Calculated properties

Crystal & Symmetry & System & Functional & Remark & Result \\
\hline
NbCrSr$_{2}$O$_{6}$ & C2/m & +3% uniaxial strain along [010] & CAM-B3LYP & not the ground state & magnetic moment 0.30 μB/atom \\
InBa$_{2}$PO$_{6}$ & Fm$\bar{3}$m & - & r2SCAN & without LO-TO splitting & highest zone-center phonon 742 cm-1 \\
RbC$_{2}$N$_{2}$Br & C2/m & -1.5% biaxial strain in the (001) plane & PBEsol & without LO-TO splitting & highest zone-center phonon 2139 cm-1 \\
TiGa$_{2}$In$_{2}$N$_{5}$ & R3m & on the lattice of In2Ga2AlN5 & r2SCAN & - & density of states within about 0.2 eV of the Fermi level 0.148 states/eV per atom; spin polarisation near the Fermi level -4.27 %; largest spin moment on one atom 0.409 μB \\
ReVP$_{2}$ & P$\bar{3}$m1 & - & SOGGA & - & density of states within about 0.4 eV of the Fermi level 0.495 states/eV per atom \\
AgZn3 & I4/mmm & on the lattice of PdZn3 & HSE03+SOC & doubtful & mean Fermi velocity 12.70 10⁵ m/s \\
KNa2AsS4 & I-42m & - & PBEsol & - & hole mass (harmonic mean over directions) 1.597 m_e; elastic constant C11 49.83 GPa; elastic constant C12 15.53 GPa; elastic constant C13 14.38 GPa; elastic constant C33 26.37 GPa; elastic constant C44 8.89 GPa \\
AgGa2SbSe2 & I-4m2 & - & PET-MAD-S 1.6 (machine-learned potential) & - & formation energy -0.38 eV/atom \\
GdTeF & P4/nmm & - & B3LYP & - & largest spin moment on one atom 6.868 μB \\
Y2S3 & Fddd & - & PBEsol & - & static dielectric constant 15.6 \\
lithium fluoride & - & +0.8% biaxial strain in the (110) plane & PBEsol & - & energy relative to the unstrained cell 0.174 meV/atom; mean in-plane stress, positive in tension 1.321 GPa \\
InRuBa$_{2}$O$_{6}$ & Fm$\bar{3}$m & +1.5% biaxial strain in the (111) plane & HSE06 & not the ground state & lowest optical phonon at the zone centre (negative if imaginary) 53.81 cm⁻¹ \\